DFT results

When one adsorbed Au atom on an W(100) substrate is calculated with r²SCAN+rVV10 (remark: the slab's magnetism may be an artefact), the minimum adatom–W distance in the ground-state adsorption geometry is 2.76 Å, the adsorption height at the most stable site, measured from the clean surface's topmost atom is 1.69 Å, the Bader charge at the preferred adsorption site is -0.72 e and the adatom spin moment magnitude (Hirshfeld) at the preferred adsorption site is 0.01 μB.